Computed values

| compound | case | method | remark | E_max(proposed path) − E(adsorbed reactant) [eV] |
|---|---|---|---|---|
| MoO₂Br₂* → MoOBr₂* + O* on Mo(321) precovered with 12.6 NH/nm² | lateral cell area: 1.11 nm² | r²SCAN+rVV10//rev-vdW-DF2 | the same calculation in rev-vdW-DF2 missed its lab check on clean surfaces' barriers; it may split as it lands; a ligand has nearly left the adsorbed molecule; the barrier may be far too high, as the top wasn't joined to the reactant; no saddle, as the path falls straight to the products | 0.75 |